With PET-MAD-S 1.6 (machine-learned potential), we obtain for tetragonal Mg3Cu2In (P4/mmm) (biaxial ε_∥ = +0.75%, (001) plane) a frequency of the lowest Γ-point optical mode (negative values denote imaginary frequencies) of 69.22 cm-1. With DFT (PBEsol), we obtain for Na4H2O2BrCl (Pm) (-2% uniaxial strain along [010]) an atomic volume of 15.7 Å^3/atom.